Calculated properties

Formula, Space group, Case, Functional, Remark, Result
orthorhombic MnFe6Ga6, "Immm, orthorhombic", -, r²SCAN, -, total magnetic moment per atom 1.31 μB/atom
trigonal TiRuPt2Si5, "P3m1, trigonal", -, HLE17, -, DOS within ~0.2 eV of E_F 0.409 states/eV per atom
MoTiS2Te2, P-6m2, -, PET-OMat-S (machine-learned potential), doubtful: it includes the strain energy of another functional's geometry, heat of formation -0.71 eV atom⁻¹
tetragonal AgCu2F4, "P-42m, tetragonal", under an applied pressure of 1 GPa, r²SCAN, -, a-axis lattice constant 4.308 angstrom; cell length c 6.177 angstrom; theoretical density 4.505 g/cm³; average nearest-neighbor distance 2.014 angstrom; mean distance d_avg of the 3 nearest atoms from the F site 2.078 angstrom
monoclinic Ba2Zn2In, "C2/c, monoclinic", -, PBEsol, -, theoretical band gap 0.00 eV
trigonal BaSrHg2Sb2, "P-3m1, trigonal", under an applied pressure of 4 GPa, HSE06, -, DOS within ~0.2 eV of E_F 0.256 states/eV per atom
monoclinic FeAg2CuO4, "P2/m, monoclinic", -, r2SCAN-L, -, DOS within ~0.2 eV of E_F 0.517 states/eV per atom; spin polarization near the Fermi level -22.96 %; maximum atom-resolved spin moment 1.409 μB
tetragonal BaSrMnO4, "I4mm, tetragonal", -, HISS, -, theoretical band gap 2.74 eV